| formula | space group | case | method | remark | result | experiment |
|---|---|---|---|---|---|---|
| CuO | P42/mmc | (101) surface, 5.0 Å film | DFT-PBE | - | WF 5.65 eV | CuO (C2/c): work function = 5.34 eV (photoemission) |
| MgSnSSe | R3m | (11-20) surface, 5.9 Å film | vdW-DF2 | - | ionization potential (IP) 4.99 eV | - |
| CrCuS2 | R3m | neutral S on the Cu site, biaxially strained by +3% in the (0001) plane, cell of 28 atoms | DFT (LDA) | - | calculated occupied-unoccupied gap 0.153 eV | - |
| MnFeCo | I4mm | (100) surface, 5.6 Å film | DFT (r2SCAN) | - | total magnetic moment per atom 2.76 μ_B/atom | - |
| hexagonal Sc3In | P63/mmc | neutral H interstitial, 24-atom cell, In-rich | DFT-PBE | - | formation enthalpy -0.67 eV | - |
| Ag5Bi | R32 | - | DFT (LDA) | - | density of electronic states g(E) within roughly 0.4 eV on either side of the Fermi level 0.299 states/eV per atom | - |
| C2GeZnZr4 | P-6m2 | neutral Zn-site vacancy, supercell size: 32 atoms | DFT-PBEsol | - | density of electronic states g(E) within roughly 0.4 eV on either side of the Fermi level 0.513 states/eV per atom | - |
| AuPd | P-6m2 | (11-20)-oriented surface, slab thickness = 4.2 Å | DFT-PBEsol | - | WF 5.15 eV | - |
| Sn3N4 | P31c | C substituting for N (site 4 of 4), 1 in 16 | DFT-PBEsol | - | M_tot per cell 1 μB; maximum site-projected spin moment 0.390 μB | - |
| Fe2PdPt | I4/mmm | neutral Pd-site vacancy, 32-atom supercell, referenced to the pure elements | DFT-PBEsol | - | formation enthalpy 2.25 eV | - |
| Ba4Cl7I | Pm | neutral Cl-site vacancy (site 6 of 7), 24-atom supercell, referenced to the pure elements | PBEsol+D3(BJ) | doubtful: it includes the strain energy of another functional's geometry | formation enthalpy 5.29 eV | - |
| AuGe4K3 | Pmmn | (100)-oriented surface, slab thickness = 6.6 Å | DFT-PBEsol | - | surface energy γ 0.29 J/m^2 | - |
| HfO9SnSr3Zr | Amm2 | - | MACE-MPA-0 (machine-learned potential) | - | heat of formation -3.08 eV atom⁻¹ | - |
| CdSeTeZn | R3m | (11-20)-oriented surface, slab thickness = 6.4 Å | optB88-vdW | - | surface energy γ 0.42 J/m^2 | - |
| NaCl-type STh | - | (110)-oriented surface, slab thickness = 8.0 Å | DFT (r2SCAN) | - | WF 3.06 eV | STh (Fm-3m): work function = 3.4 eV (Richardson constant 100 A/cm2K2) |
| CuRh | P-6m2 | - | DFT-PBE | - | volume 13.3 Å^3/atom | - |